We ran HSE06 ΔSCF on r2SCAN+rVV10 geometries on a surface Zr atom (bonded to 6 O, and to O of the adsorbate; 1.5 Å below the adsorbate-free surface's top heavy atom; one of 2 alike) beside intact adsorbed Hf(OMe)4 on ZrO2(-111) (monoclinic, hydroxylated, bridging OH at 4.5 nm⁻²) (coverage 0.75 per nm²) (remark: its lab check passed, but had no case like this; its calibration, in a metal, may not carry over; a bond of the surface opens; less sure for a transition metal in a compound) and found that its BE(Zr 3d5/2) relative to E_vac of the surface prior to adsorption (single-line experimental calibration) is 186.13 eV.
We ran PBEsol ΔSCF on r2SCAN+rVV10 geometries on a Zr atom (in C6H17N3Zr; bonded to 3 N and C, and to 2 O of the surface) of the adsorbed product of the step O-Zr(NMe2)3* + O → O-Zr(NMe2)2(NMeCH2)* + OH (earlier: Zr(NMe2)4 binds at O-H and loses NMe2 as HNMe2) on α-cristobalite SiO2(101) with 4.9 single silanols per nm² (coverage 0.61 per nm²) (remark: its lab check passed, but had no case like this; its calibration, in a metal, may not carry over; the product may have lower forms; less sure for a transition metal in a compound) and found that its BE(Zr 3d5/2) relative to E_vac of the surface prior to adsorption (single-line experimental calibration) is 185.65 eV.
When a Zr atom (bonded to 4 Cl, and to O of the surface) of intact adsorbed ZrCl4 on β-Si3N4(0001) surface with 6.0 OH and 6.0 NH groups per nm² (coverage 0.67 per nm²) is calculated with r2SCAN ΔSCF on r2SCAN+rVV10 geometries (remark: its lab check passed, but had no case like this; the surface is metastable, as it has a lower form; its calibration, in a metal, may not carry over; a bond of the surface opens; less sure for a transition metal in a compound), the BE(Zr 3d5/2) relative to E_vac of the surface prior to adsorption (single-line experimental calibration) is 188.06 eV.
We ran r2SCAN ΔSCF on r2SCAN+rVV10 geometries on a Zr atom (in C9H17N2Zr; bonded to 2 N and 5 C, and to 3 O of the surface) of the adsorbed product of the step O-H* + ZrCp(NMe2)3 → O-Zr(C5H5)(NMe2)2* + HNMe2 on OH-terminated β-Ga2O3(010) with 5.8 terminal and 5.8 bridging hydroxyls per nm² (coverage 0.73 per nm²) (remark: its lab check passed, but had no case like this; its calibration, in a metal, may not carry over; the product may have lower forms; less sure for a transition metal in a compound) and found that its BE(Zr 3d5/2) relative to E_vac of the surface prior to adsorption (single-line experimental calibration) is 186.20 eV.